[PBE+rVV10L] HfTiN(100) surface (Pmn21, no. 31), 6.3 Å film (remark: doubtful: it includes the strain energy of another functional's geometry): surface energy γ = 2.7 J m-2
[PBE] AlGa3Sb4 (P-43m): average volume per atom = 30 Å3/atom
[r2SCAN] Al2In2AsSb3 (Cmm2): frequency of the highest optical mode at Γ in the computed cell = 319.8 cm⁻¹, energy relative to the composition-weighted average of In4AsSb3 and Al4AsSb3 in their P-43m forms = 9.655 meV per atom
[HSE06@PBE] InGa2AlO6 (Cm, no. 8), neutral In on the Ga site (In_Ga) (6-fold site), 30-atom cell: calculated maximum gap around the Fermi energy = 3.884 eV, calculated ε(lowest unoccupied) − ε(highest occupied) = 3.884 eV
[PBEsol] IrCuAl2, (110) thin film, about 8 Å thick: electronic DOS in a window of about ±0.2 eV centered on the Fermi energy = 0.422 states/eV per atom
[MS2] ZrCo2 (Fd-3m, no. 227): electronic DOS in a window of about ±0.4 eV centered on the Fermi energy = 1.188 states/eV per atom
[WC] PdNiSi2(010) surface (Pmn21, no. 31), 16.1 Å film (remark: doubtful: it includes the strain energy of another functional's geometry): surface energy γ = 2.0 J m-2
[PBE] In3Al2As2Sb3 (R3m, no. 160) (remark: without LO-TO splitting): maximum zone-center phonon frequency (no LO-TO splitting) = 319 cm⁻¹
[rev-vdW-DF2] HfSSe (Cm, no. 8), two-dimensional crystal, 2 layers: VBM depth below vacuum = 5.9 eV
[CHGNet 0.3.0+D3(BJ) (machine-learned potential)] 2H-PbI2, two-dimensional crystal, 1 layer: energy of cleavage = 0.2 J m-2
[LDA] CoPd, (001) thin film, about 9 Å thick ({311} on the underlying cubic axes): magnetic moment per atom = 1.1 μ_B/atom
[revPBE] Ga3PAsSb(100) surface (Imm2, no. 44), 4.0 Å film: CBM depth below vacuum = 3.7 eV
[SevenNet-0 (machine-learned potential)] BiSbSn2O7 (Imma, no. 74): modulus of rigidity (Hill average) = 65.49 GPa, Young's modulus (Voigt–Reuss–Hill average) = 172.2 GPa, frequency of the highest optical mode at Γ in the computed cell = 659.5 cm⁻¹, ν_VRH = 0.315, isotropic aggregate VP = 5.715 km/s, S-wave velocity of the polycrystalline material = 2.970 km/s
[PBEsol] AlIn5P3As3 (Cm, no. 8) (remark: doubtful: it includes the strain energy of another functional's geometry): E_f = -0.2 eV per atom
[PBE] ordered Ta0.5Nb0.5N, (010) thin film, about 12 Å thick (on the ordered crystal's own axes), with P for the outermost N: electronic DOS in a window of about ±0.2 eV centered on the Fermi energy = 0.498 states/eV per atom
[vdW-DF-cx] Ni3Al4 (C2/m, no. 12): E_f = -0.4 eV per atom
[PBEsol] BeTiCTe (R3m, no. 160): average volume per atom = 15 Å3/atom
[LDA] Si4GeC3 (P-43m), Sb substituting for C, 1 in 12: electronic DOS in a window of about ±0.4 eV centered on the Fermi energy = 0.071 states/eV per atom
[LDA] NbWS3Se (P3m1, no. 156), neutral S vacancy (V_S) (site 3 of 3), 24-atom cell: electronic DOS in a window of about ±0.4 eV centered on the Fermi energy = 0.285 states/eV per atom
[PBEsol] LiNbS3 (R-3, no. 148): Debye temperature derived from elastic moduli = 329.4 K
[PBEsol] rutile MoO2(100) surface, 4.6 Å film: electronic DOS in a window of about ±0.2 eV centered on the Fermi energy = 0.735 states/eV per atom, spin polarization near the Fermi level = -20.44 %
[PET-OMat-S (machine-learned potential)] Ti2CSi(100) surface (Pmn21, no. 31), 8.9 Å film: surface energy γ = 1.9 J m-2
[MACE-MPA-0+D3(BJ) (machine-learned potential)] Cd3SSe2(110) surface (Cmc21, no. 36), 12.7 Å film: surface energy γ = 0.4 J m-2
[r2SCAN] AlInGa4P4As2(010) surface (Cm, no. 8), 11.9 Å film (remark: doubtful: it includes the strain energy of another functional's geometry): surface energy γ = 0.9 J m-2